Relaxed structures from a DFT study of these cases:
- interstitial F in Co (P63/mmc); ferromagnetic
- a neutral Co vacancy in Co (P63/mmc); ferromagnetic
- F trapped at a vacancy in Co (P63/mmc); ferromagnetic
- F migration by the interstitial mechanism in Co (P63/mmc); ferromagnetic

They can include metastable forms, forms that only their symmetry keeps from distorting, and reference structures, such as a clean host or a free molecule. Many lattices were held, and may come from another functional. Learned potentials proposed many of the starting structures, and made any amorphous part.

A supercell (96 Co and 1 F atoms, net moment 158.7 μB), relaxed in RPBE:
97
Lattice="10.0648 0 0 -5.0324 8.7164 0 0 0 12.1992" pbc="T T T"
Co 2.517 1.673 0.879
Co -3.965 7.88 0.879
Co -1.066 7.88 0.879
Co -0.027 1.468 1.002
Co 5.059 1.468 1.002
Co 7.549 1.456 1.012
Co -1.261 3.63 1.012
Co 6.294 3.631 1.012
Co 1.241 3.659 1.02
Co 3.791 3.658 1.02
Co -2.516 5.78 1.002
Co 0.015 5.783 1.02
Co 2.516 5.811 1.012
Co 5.019 5.783 1.02
Co 1.29 7.991 1.02
Co 3.743 7.991 1.02
F 2.517 -0.001 2.038
Co 6.322 0.726 3.048
Co 8.775 0.726 3.049
Co -0.015 2.934 3.048
Co 5.047 2.934 3.048
Co -1.242 5.058 3.048
Co 6.274 5.058 3.048
Co 2.516 2.938 3.067
Co 7.549 2.906 3.056
Co 1.261 5.086 3.056
Co 3.772 5.086 3.056
Co 0.027 7.248 3.067
Co 5.005 7.248 3.067
Co 2.516 7.261 3.056
Co 1.066 0.838 3.19
Co 3.966 0.838 3.189
Co -2.517 7.042 3.189
Co -0.031 1.471 5.132
Co 2.516 1.457 5.103
Co 5.063 1.47 5.132
Co 7.548 1.455 5.101
Co -1.26 3.631 5.101
Co 1.255 3.63 5.09
Co 3.777 3.63 5.09
Co 6.292 3.631 5.101
Co -2.516 5.776 5.133
Co -0.003 5.809 5.09
Co 2.516 5.811 5.087
Co 5.035 5.81 5.09
Co -3.777 7.988 5.103
Co -1.255 7.989 5.103
Co 1.258 7.994 5.09
Co 3.774 7.994 5.09
Co 1.254 0.729 7.128
Co 3.778 0.729 7.128
Co 6.297 0.723 7.135
Co 8.8 0.723 7.135
Co 0 2.913 7.135
Co 2.516 2.914 7.118
Co 5.032 2.913 7.135
Co 7.549 2.906 7.127
Co -1.251 5.082 7.135
Co 1.262 5.087 7.107
Co 3.771 5.087 7.106
Co 6.284 5.081 7.135
Co -2.516 7.26 7.128
Co 0.007 7.26 7.117
Co 2.516 7.26 7.107
Co 5.026 7.261 7.117
Co -0.006 1.457 9.15
Co 2.516 1.457 9.139
Co 5.039 1.457 9.15
Co 1.252 3.636 9.132
Co 3.781 3.636 9.132
Co 0 5.804 9.132
Co 2.516 5.811 9.14
Co 5.033 5.804 9.133
Co -3.778 7.988 9.139
Co -1.254 7.988 9.139
Co 1.264 7.994 9.132
Co 3.768 7.994 9.132
Co 7.549 1.457 9.161
Co -1.262 3.63 9.161
Co 6.294 3.63 9.161
Co -2.516 5.804 9.15
Co 2.517 2.94 11.136
Co 0.029 7.247 11.135
Co 5.003 7.247 11.136
Co 1.255 0.728 11.164
Co 3.778 0.728 11.164
Co 6.291 0.723 11.177
Co 8.807 0.723 11.177
Co 0.003 2.908 11.177
Co 5.03 2.908 11.177
Co 7.549 2.906 11.181
Co -1.255 5.086 11.177
Co 1.261 5.086 11.166
Co 3.772 5.086 11.167
Co 6.288 5.086 11.177
Co -2.516 7.261 11.164
Co 2.516 7.261 11.167

A supercell (96 Co and 1 F atoms, net moment 158.7 μB), relaxed in RPBE:
97
Lattice="10.0648 0 0 -5.0324 8.7164 0 0 0 12.1992" pbc="T T T"
Co -0.001 1.453 0.591
Co 2.531 1.448 1.002
Co 7.531 1.448 1.002
Co 5.031 1.461 1.008
Co -1.263 3.649 1.002
Co 1.26 3.649 1.002
Co 3.771 3.631 1.019
Co 6.291 3.631 1.019
Co -2.524 5.807 1.008
Co -0.002 5.814 1.021
Co 2.522 5.807 1.008
Co 5.031 5.813 1.019
Co -3.763 7.979 1.002
Co -1.257 7.989 1.021
Co 1.254 7.989 1.021
Co 3.76 7.979 1.003
F -0.001 1.453 2.495
Co 3.827 0.737 3.043
Co 6.235 0.737 3.042
Co -1.295 5.127 3.042
Co 1.293 5.127 3.043
Co -2.5 7.212 3.043
Co 2.497 7.212 3.042
Co 2.542 2.921 3.06
Co 5.031 2.914 3.056
Co 7.52 2.921 3.06
Co 3.78 5.081 3.056
Co 6.282 5.081 3.056
Co 5.031 7.233 3.06
Co -0.002 7.263 3.061
Co 1.535 0.567 3.224
Co 8.528 0.566 3.226
Co -0.002 3.227 3.227
Co 2.544 1.485 5.141
Co 5.031 1.458 5.103
Co 7.518 1.485 5.142
Co -1.302 3.641 5.142
Co 1.3 3.641 5.142
Co 3.784 3.639 5.101
Co 6.278 3.639 5.101
Co -2.522 5.808 5.103
Co -0.001 5.803 5.087
Co 2.52 5.808 5.103
Co 5.031 5.798 5.102
Co -3.789 7.949 5.141
Co 3.787 7.949 5.142
Co -1.266 7.994 5.087
Co 1.263 7.994 5.087
Co -0.002 1.453 5.165
Co 1.269 0.719 7.129
Co 3.785 0.716 7.13
Co 6.278 0.716 7.13
Co 8.793 0.719 7.129
Co -0.001 2.92 7.129
Co 2.525 2.911 7.144
Co 5.031 2.905 7.132
Co 7.537 2.911 7.144
Co -1.256 5.1 7.13
Co 1.253 5.1 7.13
Co 3.772 5.085 7.133
Co 6.29 5.085 7.133
Co -2.502 7.259 7.13
Co -0.001 7.263 7.104
Co 2.5 7.259 7.13
Co 5.031 7.252 7.144
Co -0.001 1.452 9.115
Co 2.531 1.464 9.134
Co 7.531 1.464 9.134
Co -1.277 3.64 9.134
Co 1.275 3.64 9.134
Co -3.777 7.971 9.135
Co 3.775 7.97 9.135
Co 5.031 1.456 9.16
Co 3.78 3.636 9.165
Co 6.282 3.636 9.165
Co -2.52 5.809 9.16
Co -0.001 5.813 9.155
Co 2.518 5.809 9.16
Co 5.031 5.803 9.165
Co -1.257 7.989 9.155
Co 1.255 7.989 9.155
Co 1.309 0.696 11.084
Co 8.754 0.697 11.085
Co -0.001 2.966 11.084
Co 3.782 0.724 11.183
Co 6.281 0.724 11.182
Co 2.514 2.905 11.181
Co 5.031 2.907 11.184
Co 7.548 2.905 11.181
Co -1.262 5.093 11.183
Co 1.259 5.093 11.183
Co 3.775 5.084 11.184
Co 6.287 5.084 11.184
Co -2.511 7.258 11.183
Co -0.001 7.264 11.185
Co 2.509 7.258 11.183
Co 5.031 7.265 11.181

A supercell (95 Co and 1 F atoms, net moment 157.7 μB), relaxed in RPBE:
96
Lattice="10.0648 0 0 -5.0324 8.7164 0 0 0 12.1992" pbc="T T T"
F -0.009 1.442 0.481
Co 2.561 1.441 1.032
Co 7.503 1.44 1.032
Co 5.032 1.454 1.014
Co 3.784 3.637 1.016
Co 6.28 3.637 1.016
Co -1.27 3.676 1.032
Co 1.27 3.675 1.032
Co -2.519 5.809 1.014
Co 0 5.821 1.012
Co 2.517 5.809 1.014
Co 5.032 5.799 1.016
Co -3.742 7.957 1.032
Co -1.25 7.984 1.013
Co 1.248 7.985 1.013
Co 3.741 7.957 1.032
Co 1.25 0.731 3.049
Co 0 2.896 3.047
Co 2.51 2.902 3.042
Co 7.554 2.902 3.042
Co 5.032 7.269 3.041
Co 3.78 0.722 3.055
Co 6.284 0.722 3.055
Co 8.814 0.73 3.05
Co 5.032 2.906 3.053
Co -1.258 5.091 3.055
Co 1.258 5.091 3.055
Co 3.774 5.083 3.053
Co 6.289 5.083 3.053
Co -2.511 7.26 3.055
Co -0.001 7.263 3.053
Co 2.51 7.26 3.055
Co -0.001 1.452 5.111
Co 2.513 1.45 5.069
Co 5.032 1.452 5.083
Co 7.55 1.45 5.069
Co -1.256 3.63 5.069
Co 1.255 3.63 5.069
Co 3.772 3.631 5.083
Co 6.291 3.631 5.083
Co -2.517 5.81 5.083
Co -0.001 5.813 5.088
Co 2.516 5.81 5.083
Co 5.032 5.811 5.083
Co -3.775 7.992 5.069
Co -1.256 7.988 5.088
Co 1.255 7.988 5.088
Co 3.773 7.992 5.069
Co 1.261 0.723 7.115
Co 3.772 0.727 7.111
Co 6.292 0.727 7.111
Co 8.802 0.723 7.115
Co -0.001 2.909 7.114
Co 2.515 2.904 7.109
Co 5.032 2.906 7.113
Co 7.549 2.904 7.109
Co -1.259 5.082 7.111
Co 1.258 5.081 7.112
Co 3.774 5.083 7.113
Co 6.289 5.083 7.113
Co -2.519 7.264 7.111
Co -0.001 7.263 7.12
Co 2.517 7.263 7.111
Co 5.032 7.263 7.109
Co -0.001 1.452 9.13
Co 5.032 1.451 9.14
Co 3.773 3.631 9.141
Co 6.29 3.631 9.14
Co -2.516 5.811 9.14
Co -0.001 5.811 9.14
Co 2.515 5.811 9.14
Co 5.032 5.81 9.141
Co -1.258 7.988 9.14
Co 1.257 7.989 9.141
Co 2.518 1.455 9.153
Co 7.545 1.456 9.152
Co -1.263 3.632 9.153
Co 1.261 3.632 9.152
Co -3.777 7.985 9.152
Co 3.775 7.984 9.152
Co 1.307 0.696 11.143
Co 8.755 0.696 11.141
Co -0.001 2.962 11.142
Co 3.781 0.724 11.175
Co 6.282 0.725 11.175
Co 2.525 2.909 11.192
Co 5.031 2.905 11.178
Co 7.539 2.91 11.191
Co -1.262 5.091 11.175
Co 1.26 5.09 11.175
Co 3.773 5.083 11.178
Co 6.29 5.083 11.178
Co -2.511 7.257 11.175
Co -0.001 7.263 11.175
Co 2.511 7.256 11.175
Co 5.031 7.252 11.191

A supercell (95 Co and 1 F atoms, net moment 157.7 μB), relaxed in RPBE:
96
Lattice="10.0648 0 0 -5.0324 8.7164 0 0 0 12.1992" pbc="T T T"
F 0.003 1.933 0.917
Co 2.552 1.436 1.018
Co 7.512 1.436 1.018
Co 5.032 1.461 1.014
Co 3.781 3.643 1.015
Co 6.283 3.643 1.015
Co -1.298 3.704 1.018
Co 1.296 3.705 1.018
Co -2.527 5.829 1.014
Co -0.001 5.83 1.013
Co 2.526 5.829 1.014
Co 5.032 5.81 1.015
Co -3.762 7.993 1.016
Co -1.254 7.992 1.014
Co 1.253 7.992 1.014
Co 3.76 7.994 1.017
Co 2.517 2.9 3.044
Co 5.032 2.911 3.05
Co 7.546 2.9 3.044
Co 5.032 7.271 3.039
Co 1.264 0.715 3.066
Co 3.781 0.728 3.054
Co 6.283 0.728 3.054
Co 8.8 0.715 3.065
Co 0 2.912 3.094
Co -1.262 5.096 3.052
Co 1.261 5.096 3.052
Co 3.775 5.088 3.051
Co 6.289 5.088 3.051
Co -2.512 7.265 3.052
Co -0.001 7.267 3.053
Co 2.511 7.265 3.052
Co -0.001 1.453 5.103
Co 2.515 1.456 5.075
Co 5.032 1.457 5.083
Co 7.549 1.456 5.075
Co -1.259 3.639 5.073
Co 1.258 3.639 5.073
Co 3.773 3.635 5.085
Co 6.291 3.635 5.085
Co -2.517 5.816 5.084
Co 0 5.818 5.086
Co 2.516 5.816 5.084
Co 5.032 5.815 5.083
Co -3.776 7.994 5.072
Co -1.257 7.993 5.086
Co 1.256 7.993 5.086
Co 3.774 7.994 5.072
Co 1.26 0.728 7.114
Co 3.773 0.732 7.113
Co 6.291 0.732 7.113
Co 8.804 0.728 7.114
Co 0 2.913 7.113
Co 2.516 2.909 7.113
Co 5.032 2.91 7.114
Co 7.548 2.909 7.113
Co -1.258 5.089 7.113
Co 1.257 5.089 7.113
Co 3.774 5.089 7.114
Co 6.29 5.088 7.114
Co -2.518 7.269 7.113
Co -0.001 7.268 7.115
Co 2.517 7.269 7.113
Co 5.032 7.267 7.113
Co -0.001 1.453 9.128
Co 5.032 1.456 9.143
Co 3.773 3.636 9.142
Co 6.291 3.636 9.142
Co -2.517 5.816 9.142
Co -0.001 5.817 9.142
Co 2.516 5.816 9.143
Co 5.032 5.816 9.144
Co -1.258 7.993 9.142
Co 1.256 7.993 9.142
Co 2.517 1.458 9.15
Co 7.547 1.458 9.151
Co -1.261 3.639 9.153
Co 1.26 3.639 9.152
Co -3.775 7.993 9.154
Co 3.774 7.993 9.154
Co -0.001 2.924 11.127
Co 1.275 0.709 11.156
Co 3.781 0.729 11.174
Co 6.283 0.729 11.174
Co 8.788 0.71 11.156
Co 2.523 2.902 11.182
Co 5.032 2.912 11.178
Co 7.541 2.902 11.182
Co -1.263 5.096 11.175
Co 1.262 5.096 11.175
Co 3.775 5.09 11.177
Co 6.289 5.09 11.177
Co -2.512 7.264 11.176
Co -0.001 7.268 11.174
Co 2.511 7.265 11.177
Co 5.031 7.272 11.19
